DFT results

We ran r²SCAN+rVV10 on the etch step (*Si)GeH2(OH) → *Si(OH) + GeH2(g) (GeH2 leaving) on Si(111) with a monolayer of H (one on each outermost Si atom) (1.15 nm² cell) (remark: the saddle covers only part of the step; so low a frequency is only rough) and found that its lower limit for the imaginary reaction-coordinate frequency of the activated complex is 156 cm^-1.

We ran r²SCAN+rVV10 on the etch step (*O)2SiF2 + HF(g) + HF(g) → (*O)SiF3 + *OH + HF(g) (HF breaking the Si-O back bond, with a second HF as the proton's relay; once the site has reacted with 1 HF) on amorphous SiO2 with 4.1 OH per nm² (at a site where one Si atom starts bonded to F at 1.57, F at 1.58, O at 1.59, O at 1.61 Å, 1.45 nm² cell) (remark: one patch of a glass that a learned potential made; one site of one small amorphous model; the surface is metastable, as it has a lower form) and found that its lower bound on the barrier's imaginary frequency along the reaction coordinate at the transition state is 672 cm^-1.

We ran r²SCAN+rVV10 on the etch step (*Ge)3GeH + HF(g) + H2O(g) → (*Ge)3GeF + H2(g) + H2O(g) (HF replacing H, with H2O as the proton's relay) on Ge(111) with a monolayer of H (one on each outermost Ge atom) (1.25 nm² cell) and found that its lower limit for the imaginary reaction-coordinate frequency of the activated complex is 720 cm^-1.

When the etch step (*N)2SiF2 + HCl(g) → (*N)SiClF2 + *NH (HCl breaking the Si-N back bond; once the site has reacted with 1 HF) on amorphous Si3N4 with 4.3 NH2 and 4.3 NH per nm² (at the Si that starts bonded to F at 1.59, F at 1.61, N at 1.73 and N at 1.75 Å, whose 1.73 Å bond breaks, 1.16 nm² cell) is calculated with r²SCAN+rVV10 (remark: one patch of a glass that a learned potential made; one site of one small amorphous model; the surface is metastable, as it has a lower form; so low a frequency is only rough), the lower limit for the imaginary reaction-coordinate frequency of the activated complex is 79 cm^-1.